Computed values

We ran r²SCAN on B6P5N in Cm and found that its lattice constant a is 5.378 Å, its lattice constant b is 9.323 Å and its lattice constant c is 5.373 Å. When Al4AsP2Sb in Amm2 is calculated with PBE, the hole mass (harmonic mean over directions) is 0.260 m_e, the shear modulus (Hill average) is 39.29 GPa, the Young's modulus (Hill average) is 98.80 GPa, the highest zone-centre vibration of the computed cell is 400.9 cm⁻¹, the energy of mixing from Al4As3Sb and Al4P3Sb in the Amm2 structure is 0.731 meV/atom and the Poisson's ratio (Hill average) is 0.257. We ran PBE on the (110) surface of HfZrC2 in P4/mmm (4.7 Å film) and found that its surface energy is 1.75 J/m². We ran MACE-MPA-0 (machine-learned potential) on the (10-10) surface of Sc2InN3 in P-3m1 (11.1 Å slab) and found that its surface energy is 2.28 J/m². We ran PBEsol+D3(BJ) on aluminum arsenide and found that its highest zone-centre vibration of the computed cell is 392.9 cm⁻¹. We ran PBEsol on the (111) surface of auricupride (AuCu3) (4.3 Å slab) and found that its surface energy is 1.36 J/m². We ran PBE on the (110) surface of SnSeS in Imma (13.5 Å slab) and found that its mean distance to the nearest neighbour is 2.607 Å, its distance between the film's outermost nuclei is 11.61 Å and its shortest distance between two atoms is 2.502 Å. When barium zirconate in Imma is calculated with PBEsol, the theoretical band gap is 3.11 eV. When BaZrO3 (cubic perovskite, Pm-3m) is measured, the band gap is 5.3 eV. When a neutral Ga vacancy in In2GaAlN4 in Pm (32-atom cell) is calculated with MS2, the net spin moment of the cell is 3 μB and the largest spin moment on one atom is 0.459 μB. When Be3La2As4 in P-6m2 is calculated with rSCAN, the volume is 24.3 Å³ per atom. When the (111) surface of Pd in Fm-3m (11.2 Å film) is calculated with PBE, the density of states within about 0.2 eV of the Fermi level is 2.342 states/eV per atom. We ran PBE on Ag5InSn2 in Pmm2 and found that its density of states within about 0.4 eV of the Fermi level is 0.303 states/eV per atom.